Computed values

compound & space group & case & functional & result \\
\hline
monoclinic Ca$_3$Al$_2$P$_4$ & C2/c & - & r2SCAN+rVV10 & shear modulus 41 GPa; Young's modulus 100 GPa \\
MnPd4 & I4/m & (121) surface & r²SCAN & surface formation energy 1.50 J m⁻² \\